Relaxed structures from a DFT study of Cu on Al's site at the Al core of the 30° Shockley partial in AlP (F-43m)

They can include metastable forms and reference structures, such as a clean host or a free molecule. Learned potentials proposed many of the starting structures, and made any amorphous part.

The defect in the dipole's cell (Al287CuP288), relaxed in r2SCAN:
576
Lattice="20.7067 -18.9869 0.9243 19.6401 18.9869 -0.847 0 0 15.4947" pbc="T T T"
P 12.066 9.08 -0.362
Al 27.746 9.864 -0.31
P 16.602 5.921 -0.198
P 23.323 5.913 -0.167
Al 18.845 6.703 -0.165
Al 25.552 6.705 -0.218
P 18.816 9.073 -0.185
P 25.519 9.073 -0.23
Al 14.317 9.871 -0.249
Al 21.054 9.858 -0.179
P 14.337 12.249 -0.229
P 21.055 12.229 -0.151
Al 16.587 13.034 -0.159
Al 23.286 13.015 -0.179
P 21.16 2.753 -0.084
Al 23.388 3.543 -0.103
Al 16.672 3.555 -0.129
P 16.645 15.407 -0.075
P 23.309 15.387 -0.109
Al 18.897 16.207 -0.055
Al 14.698 0.402 0.04
Al 21.291 0.385 0.032
P 12.534 -0.445 0.125
Al 28.026 0.414 0.102
Al 25.957 -2.763 0.247
Al 12.558 -2.821 0.269
P 28.293 -6.713 0.376
Al 10.361 -6.081 0.443
P 10.397 -3.755 0.448
P 30.564 -3.488 0.392
Al 30.537 -5.875 0.468
P 8.103 -6.765 0.564
Al 5.883 -2.796 0.675
Al 32.843 -2.714 0.746
P 5.934 -0.412 0.808
Al 3.777 0.427 0.911
P 32.997 -0.379 1
P 39.775 -0.402 1.012
Al 37.54 0.391 1.076
P 4.089 2.782 1.151
Al 6.364 3.55 1.218
P 6.42 5.921 1.321
Al 33.286 3.636 1.392
P 33.364 5.998 1.441
Cu 31.09 0.652 1.471
Al 8.681 6.683 1.498
P 9.255 -0.594 1.608
P 11.032 2.713 1.606
P 31.115 2.871 1.582
P 13.216 5.917 1.648
Al 28.887 6.763 1.612
P 28.87 9.122 1.616
Al 10.941 9.895 1.554
Al 13.272 3.546 1.722
P 26.672 5.935 1.712
Al 15.465 6.706 1.725
P 15.449 9.078 1.696
Al 17.694 9.864 1.749
Al 24.405 9.854 1.718
P 24.397 12.224 1.742
P 17.802 2.759 1.83
P 24.502 2.754 1.837
Al 20.039 3.544 1.845
Al 26.718 3.563 1.774
P 19.969 5.914 1.78
Al 22.206 6.698 1.772
P 22.173 9.069 1.755
P 17.708 12.236 1.775
Al 19.948 13.027 1.794
P 20.001 15.4 1.869
Al 22.237 16.203 1.852
P 15.728 -0.399 2.029
P 22.414 -0.41 1.979
P 29.183 -0.374 1.993
Al 11.361 0.384 1.979
Al 17.953 0.394 1.986
Al 24.634 0.383 1.963
P 18.086 -16.22 2.112
Al 20.319 -15.42 2.076
P 20.328 -3.56 2.106
Al 15.855 -2.768 2.132
Al 22.564 -2.776 2.114
P 20.389 -13.046 2.157
Al 22.63 -12.258 2.168
Al 15.945 -12.226 2.213
P 15.947 -9.859 2.242
P 22.655 -9.885 2.198
Al 18.178 -9.081 2.199
Al 24.899 -9.099 2.244
P 18.154 -6.712 2.185
P 24.893 -6.727 2.219
Al 20.388 -5.929 2.171
P 13.637 -3.571 2.228
P 27.107 -3.563 2.207
Al 13.678 -5.943 2.265
Al 27.138 -5.929 2.291
Al 9.226 -2.9 2.299
Al 29.341 -2.693 2.256
P 29.409 -9.916 2.382
Al 11.47 -9.108 2.374
P 11.456 -6.745 2.405
P 31.663 -6.705 2.432
Al 6.983 -5.983 2.512
Al 33.915 -5.92 2.621
P 6.999 -3.616 2.562
Al 7.242 0.394 2.618
P 33.953 -3.543 2.701
Al 36.217 -2.761 2.784
P 2.745 -0.407 2.853
Al 0.532 0.402 2.898
P 36.344 -0.386 2.974
Al 34.081 0.422 2.995
P 7.545 2.715 3.14
P 34.373 2.785 3.292
Al 32.234 6.738 3.4
Al 9.827 3.46 3.479
Al 30.008 3.635 3.486
P 9.82 5.854 3.463
P 29.995 6.001 3.53
P 12.066 9.077 3.513
Al 12.065 6.691 3.564
P 25.527 9.08 3.646
Al 14.316 9.87 3.621
Al 27.752 9.886 3.565
P 14.337 12.246 3.634
P 14.41 2.753 3.698
P 27.822 2.771 3.699
Al 16.66 3.543 3.748
P 16.597 5.914 3.677
P 23.329 5.915 3.709
Al 18.841 6.701 3.71
Al 25.558 6.708 3.658
P 18.818 9.073 3.688
Al 21.057 9.862 3.695
P 21.066 12.237 3.721
Al 16.585 13.033 3.708
Al 23.301 13.028 3.694
Al 27.948 0.392 3.8
P 21.169 2.754 3.793
Al 23.398 3.544 3.774
P 16.64 15.406 3.781
P 23.356 15.407 3.762
Al 18.887 16.205 3.811
P 19.092 -0.405 3.92
P 25.731 -0.409 3.917
Al 14.544 0.393 3.933
Al 21.311 0.387 3.911
P 21.432 -16.212 4.004
Al 23.678 -15.416 4.018
Al 19.207 -2.773 4.036
P 12.283 -0.409 4.045
Al 16.959 -15.421 4.056
P 17.037 -13.043 4.135
P 23.751 -13.045 4.107
Al 19.269 -12.253 4.101
P 19.289 -9.879 4.133
Al 21.527 -9.093 4.132
P 21.511 -6.721 4.116
Al 17.034 -5.933 4.125
Al 23.753 -5.938 4.141
P 16.982 -3.564 4.065
P 23.698 -3.569 4.071
Al 12.495 -2.775 4.148
Al 25.939 -2.769 4.103
Al 26 -12.261 4.173
P 26.033 -9.885 4.192
Al 14.825 -9.094 4.191
P 14.807 -6.726 4.185
P 28.293 -6.712 4.249
P 30.552 -3.484 4.247
P 12.601 -9.889 4.278
Al 28.283 -9.095 4.296
Al 10.308 -5.918 4.325
Al 30.537 -5.872 4.337
P 10.259 -3.51 4.337
P 8.095 -6.734 4.44
Al 5.957 -2.794 4.543
Al 32.817 -2.713 4.638
P 6.222 -0.417 4.634
Al 3.954 0.393 4.756
P 39.735 -0.405 4.872
Al 37.517 0.401 4.906
P 32.984 -0.351 4.98
P 4.119 2.763 5.015
Al 6.382 3.54 5.075
P 6.429 5.915 5.184
Al 33.303 3.608 5.262
P 33.35 5.975 5.323
P 31.073 2.925 5.437
Al 8.685 6.684 5.365
Al 10.942 9.898 5.427
P 10.988 2.683 5.506
P 13.205 5.898 5.526
Al 28.884 6.762 5.474
P 28.869 9.122 5.486
Al 13.249 3.521 5.606
Al 26.739 3.548 5.646
P 26.675 5.925 5.59
Al 15.457 6.697 5.598
Al 22.207 6.697 5.645
P 15.445 9.073 5.567
P 22.172 9.068 5.628
Al 17.691 9.863 5.62
Al 24.404 9.851 5.591
P 17.706 12.238 5.644
P 24.393 12.22 5.621
P 17.806 2.759 5.7
P 24.515 2.755 5.72
Al 20.042 3.544 5.717
P 19.971 5.913 5.653
Al 19.947 13.029 5.663
P 20.001 15.404 5.732
Al 22.238 16.21 5.71
P 15.744 -0.405 5.842
P 28.987 -0.424 5.767
Al 17.962 0.393 5.832
Al 24.64 0.385 5.849
Al 20.309 -15.416 5.945
P 22.417 -0.41 5.871
P 18.074 -16.215 5.973
P 20.386 -13.044 6.029
Al 22.625 -12.251 6.042
Al 20.386 -5.932 6.048
P 20.327 -3.562 5.988
Al 15.855 -2.773 5.989
Al 22.563 -2.777 5.992
Al 31.051 0.644 6.013
Al 15.935 -12.239 6.086
P 15.941 -9.869 6.121
P 22.653 -9.88 6.072
Al 18.173 -9.086 6.075
Al 24.898 -9.097 6.118
P 18.151 -6.716 6.065
P 24.891 -6.726 6.092
Al 13.681 -5.949 6.121
P 13.638 -3.579 6.06
P 27.092 -3.565 6.076
Al 29.333 -2.737 6.112
Al 11.24 0.374 6.064
Al 11.469 -9.113 6.211
P 11.458 -6.751 6.208
Al 27.136 -5.933 6.161
P 29.411 -9.914 6.253
P 31.667 -6.701 6.302
Al 6.979 -5.993 6.401
Al 9.198 -2.894 6.4
Al 33.925 -5.932 6.487
P 6.977 -3.631 6.476
P 33.977 -3.559 6.559
Al 36.245 -2.779 6.654
P 2.759 -0.397 6.657
Al 0.535 0.403 6.726
Al 7.119 0.417 6.705
P 36.455 -0.412 6.847
Al 34.235 0.368 6.908
P 7.506 2.752 7.035
P 9.208 -0.584 7.078
P 34.389 2.756 7.164
P 9.813 5.868 7.338
Al 32.235 6.768 7.272
Al 9.803 3.48 7.366
Al 30.038 3.681 7.417
P 29.996 6.034 7.407
Al 12.062 6.694 7.437
P 12.067 9.08 7.385
Al 27.747 9.862 7.442
P 16.602 5.921 7.548
Al 25.555 6.701 7.529
P 25.521 9.07 7.52
Al 14.319 9.869 7.494
P 14.341 12.246 7.509
P 14.433 2.756 7.568
P 27.862 2.76 7.582
Al 23.395 3.541 7.648
Al 16.672 3.555 7.618
P 23.326 5.912 7.585
Al 18.844 6.704 7.581
P 18.816 9.074 7.56
Al 21.054 9.859 7.567
P 21.054 12.231 7.594
Al 16.592 13.031 7.585
Al 23.285 13.017 7.567
P 23.307 15.389 7.635
Al 27.979 0.374 7.743
P 21.165 2.753 7.669
P 16.652 15.405 7.664
Al 18.904 16.208 7.688
P 19.063 -0.4 7.801
P 25.756 -0.408 7.809
Al 14.698 0.402 7.788
Al 21.294 0.384 7.793
P 21.435 -16.212 7.866
Al 16.969 -15.424 7.927
Al 23.684 -15.417 7.877
P 16.965 -3.555 7.941
P 23.704 -3.566 7.947
Al 19.196 -2.768 7.911
P 12.535 -0.445 7.874
P 17.041 -13.047 8.007
P 23.754 -13.045 7.971
Al 19.272 -12.253 7.974
Al 26.007 -12.267 8.04
P 19.292 -9.88 8.007
Al 21.53 -9.092 8.007
P 21.516 -6.72 7.99
Al 17.025 -5.926 8
Al 23.757 -5.935 8.016
Al 12.558 -2.821 8.017
Al 25.945 -2.77 7.983
P 26.037 -9.888 8.064
Al 14.82 -9.082 8.065
P 14.794 -6.712 8.062
P 28.299 -6.706 8.12
P 30.572 -3.465 8.113
P 12.586 -9.852 8.151
Al 28.287 -9.094 8.168
Al 10.361 -6.081 8.191
Al 30.544 -5.866 8.207
P 10.397 -3.755 8.196
P 8.103 -6.766 8.315
Al 5.881 -2.795 8.421
Al 32.866 -2.755 8.502
P 5.931 -0.412 8.551
Al 31.13 0.647 8.623
Al 3.773 0.428 8.651
P 39.793 -0.402 8.752
Al 37.568 0.397 8.803
P 33.2 -0.428 8.887
P 4.088 2.783 8.895
Al 6.363 3.551 8.964
Al 33.344 3.628 9.125
P 6.421 5.923 9.068
P 33.364 5.987 9.184
Al 8.682 6.685 9.245
P 31.14 2.899 9.337
Al 10.942 9.896 9.3
P 9.252 -0.593 9.354
P 11.031 2.713 9.353
P 13.216 5.916 9.395
Al 28.888 6.758 9.363
P 15.449 9.077 9.442
P 28.872 9.118 9.371
Al 13.271 3.546 9.469
Al 26.739 3.552 9.506
P 19.968 5.915 9.527
P 26.677 5.926 9.463
Al 15.465 6.705 9.471
Al 22.204 6.7 9.518
P 22.171 9.071 9.502
Al 17.694 9.863 9.495
Al 24.404 9.855 9.464
P 17.709 12.236 9.521
P 24.396 12.226 9.489
Al 19.949 13.027 9.54
P 17.801 2.76 9.578
P 24.519 2.755 9.591
Al 20.038 3.546 9.593
P 20.002 15.401 9.615
Al 22.238 16.204 9.599
P 22.431 -0.407 9.743
P 29.211 -0.348 9.69
Al 11.358 0.384 9.726
Al 17.952 0.395 9.737
Al 24.655 0.386 9.731
P 18.087 -16.215 9.847
Al 20.322 -15.417 9.817
P 15.728 -0.399 9.778
P 20.392 -13.043 9.902
Al 22.633 -12.253 9.914
P 22.66 -9.879 9.945
Al 18.178 -9.082 9.946
P 18.155 -6.712 9.933
Al 20.39 -5.928 9.919
P 20.332 -3.559 9.856
P 27.126 -3.539 9.947
Al 15.855 -2.768 9.881
Al 22.568 -2.774 9.865
Al 15.949 -12.231 9.956
P 15.947 -9.863 9.988
Al 24.905 -9.091 9.99
P 24.904 -6.715 9.965
Al 13.678 -5.944 10.012
Al 27.151 -5.917 10.034
P 13.637 -3.571 9.976
Al 9.224 -2.899 10.046
Al 29.372 -2.7 9.986
P 29.41 -9.913 10.13
Al 11.471 -9.109 10.12
P 11.456 -6.746 10.153
P 31.667 -6.699 10.175
Al 6.981 -5.981 10.26
P 6.997 -3.614 10.309
Al 33.929 -5.946 10.369
P 33.983 -3.573 10.447
Al 7.239 0.395 10.364
Al 36.249 -2.779 10.535
P 2.752 -0.406 10.599
Al 0.543 0.405 10.644
P 36.464 -0.407 10.741
Al 34.267 0.434 10.804
P 7.543 2.716 10.886
P 34.411 2.798 11.046
Al 32.248 6.738 11.146
Al 9.825 3.46 11.225
P 9.819 5.854 11.21
Al 30.025 3.625 11.278
P 30.012 5.984 11.28
Al 12.064 6.69 11.311
P 12.066 9.076 11.259
Al 27.75 9.888 11.313
P 14.408 2.753 11.445
P 16.595 5.915 11.424
Al 25.556 6.708 11.402
P 18.816 9.075 11.436
P 25.526 9.08 11.391
Al 14.319 9.861 11.37
Al 21.055 9.863 11.442
P 14.342 12.235 11.388
Al 23.299 13.03 11.441
P 21.171 2.756 11.539
P 27.843 2.78 11.46
Al 16.658 3.544 11.495
Al 23.398 3.547 11.519
P 23.327 5.918 11.456
Al 18.839 6.702 11.456
P 21.064 12.238 11.469
Al 16.59 13.024 11.46
P 16.65 15.397 11.54
P 23.354 15.408 11.51
Al 28.037 0.423 11.595
Al 18.896 16.201 11.565
P 21.433 -16.209 11.748
P 19.095 -0.403 11.67
P 25.816 -0.399 11.677
Al 14.541 0.393 11.68
Al 21.315 0.389 11.665
Al 16.999 -15.408 11.807
Al 23.68 -15.413 11.764
Al 19.281 -12.245 11.848
P 16.983 -3.563 11.813
P 23.717 -3.557 11.82
Al 19.209 -2.771 11.785
P 12.28 -0.409 11.792
P 17.048 -13.033 11.882
P 23.753 -13.041 11.853
Al 26.002 -12.257 11.92
P 19.296 -9.872 11.88
P 26.036 -9.88 11.939
Al 14.829 -9.094 11.938
Al 21.534 -9.085 11.879
P 14.808 -6.726 11.932
P 21.521 -6.713 11.863
Al 17.035 -5.932 11.872
Al 23.764 -5.929 11.889
Al 12.493 -2.775 11.895
Al 25.963 -2.767 11.856
P 12.603 -9.891 12.024
Al 28.286 -9.091 12.043
P 28.298 -6.703 11.995
P 30.563 -3.472 11.995
Al 10.306 -5.917 12.072
Al 30.544 -5.874 12.085
P 10.258 -3.509 12.083
P 8.094 -6.733 12.187
Al 5.955 -2.792 12.291
Al 32.847 -2.775 12.38
P 6.223 -0.415 12.382
Al 3.954 0.394 12.506
P 39.775 -0.411 12.632
P 33.119 -0.404 12.708
Al 37.575 0.406 12.685
P 4.117 2.764 12.762
Al 6.381 3.54 12.822
P 6.428 5.915 12.93
Al 33.37 3.629 13.028
P 33.36 5.987 13.074
Al 8.685 6.684 13.112
P 31.129 2.929 13.241
Al 28.885 6.759 13.222
P 28.87 9.118 13.229
Al 10.942 9.896 13.173
Al 31.166 0.634 13.349
P 10.987 2.683 13.253
P 13.205 5.898 13.273
P 26.673 5.93 13.334
Al 15.457 6.696 13.347
P 15.444 9.071 13.32
Al 24.402 9.852 13.336
P 17.804 2.76 13.446
Al 13.248 3.521 13.353
Al 26.728 3.558 13.404
P 19.968 5.915 13.399
Al 22.203 6.7 13.391
P 22.17 9.069 13.375
Al 17.691 9.861 13.37
P 17.707 12.235 13.398
P 24.392 12.221 13.367
Al 19.948 13.027 13.414
P 24.513 2.755 13.461
Al 20.039 3.546 13.462
P 20.002 15.401 13.487
Al 22.239 16.209 13.462
P 15.741 -0.405 13.588
P 22.442 -0.404 13.613
P 29.122 -0.386 13.621
Al 17.957 0.394 13.576
Al 24.673 0.388 13.601
P 18.092 -16.208 13.731
Al 20.324 -15.411 13.698
P 20.335 -3.557 13.734
Al 15.854 -2.773 13.736
Al 22.572 -2.772 13.74
P 20.393 -13.038 13.778
Al 15.95 -12.231 13.838
Al 22.632 -12.245 13.79
P 22.659 -9.873 13.819
Al 18.179 -9.081 13.823
P 18.156 -6.711 13.812
P 24.902 -6.714 13.841
Al 20.391 -5.927 13.795
P 13.637 -3.579 13.806
P 27.121 -3.543 13.829
Al 11.239 0.374 13.812
P 15.946 -9.863 13.87
Al 24.905 -9.089 13.867
Al 13.681 -5.949 13.868
Al 27.149 -5.921 13.913
Al 29.378 -2.753 13.9
P 29.41 -9.915 14
Al 11.47 -9.113 13.957
P 11.458 -6.752 13.954
P 31.665 -6.702 14.052
Al 6.977 -5.99 14.148
Al 9.197 -2.893 14.148
Al 33.926 -5.943 14.239
P 6.976 -3.629 14.223
P 33.977 -3.574 14.318
Al 36.243 -2.785 14.407
P 2.767 -0.399 14.413
Al 0.545 0.402 14.492
Al 7.119 0.417 14.454
P 36.463 -0.415 14.593
Al 34.263 0.4 14.711
P 9.208 -0.584 14.827
P 7.505 2.752 14.783
P 34.41 2.779 14.938
Al 32.238 6.772 15.03
Al 9.803 3.48 15.113
P 9.812 5.868 15.085
P 30 6.025 15.145
Al 30.012 3.672 15.232
Al 12.062 6.694 15.185
P 14.433 2.757 15.315
P 27.836 2.778 15.335
P 19.06 -0.4 15.541
P 21.439 -16.212 15.621
Al 23.686 -15.417 15.628
P 25.797 -0.398 15.551
Al 16.988 -15.413 15.689
P 23.754 -13.045 15.72
Al 19.279 -12.248 15.724
P 21.52 -6.716 15.737
Al 17.026 -5.925 15.746
P 16.965 -3.554 15.686
P 23.714 -3.56 15.693
Al 19.196 -2.768 15.656
P 17.049 -13.038 15.759
Al 26.006 -12.269 15.788
P 19.296 -9.875 15.755
P 26.035 -9.89 15.812
Al 14.82 -9.08 15.813
Al 21.533 -9.088 15.754
P 14.794 -6.71 15.808
Al 23.762 -5.93 15.765
P 12.585 -9.849 15.897
Al 28.284 -9.098 15.916
